Computed values

At the PBEsol level, Pb<sub>2</sub>ZrGeN<sub>4</sub> (space group Cm) (-1% isotropic strain within the (100) plane) shows a d<sub>max</sub> from N to its first coordination shell of 2.314 angstrom and a lattice strain perpendicular to the (100) planes of 0.956 %. According to PBEsol, Ga3AlN4 (space group Cm) (+1.2% uniaxial strain along [001]) has a d<sub>max</sub> from N to its first coordination shell of 1.963 angstrom and an avg. transverse strain ε<sub>T</sub> of -0.288 %. At the rev-vdW-DF2 level, AlBN<sub>2</sub> (space group Amm2) (at 2 GPa) shows a d<sub>max</sub> from N to its first coordination shell of 1.703 angstrom and a relative volume change of -4.435 %. According to PBEsol, Y<sub>6</sub>ScGaN<sub>8</sub> (space group P2/m) (-2.4% isotropic strain within the (001) plane) has a d<sub>max</sub> from N to its first coordination shell of 2.401 angstrom and a lattice strain perpendicular to the (001) planes of 1.279 %. At the rev-vdW-DF2 level, BN (space group Fmm2) (+1.2% isotropic strain within the (010) plane) shows a d<sub>max</sub> from N to its first coordination shell of 1.467 angstrom and a lattice strain perpendicular to the (010) planes of 0.091 %. At the PBEsol level, Ga<sub>3</sub>AlB<sub>2</sub>N<sub>6</sub> (space group Cm) (at 8 GPa) shows a d<sub>max</sub> from N to its first coordination shell of 2.024 angstrom and a relative volume change of -3.306 %. At the PBE level, In5GaN6 (space group Pmm2) (+3% biaxial strain in the (001) plane) shows a d<sub>max</sub> from N to its first coordination shell of 2.217 angstrom and a lattice strain perpendicular to the (001) planes of -3.939 %. According to PBEsol, Li<sub>4</sub>ScNbN<sub>4</sub> (space group P2/m) (-1% [100] uniaxial strain) has a d<sub>max</sub> from N to its first coordination shell of 2.218 angstrom and an avg. transverse strain ε<sub>T</sub> of 0.137 %.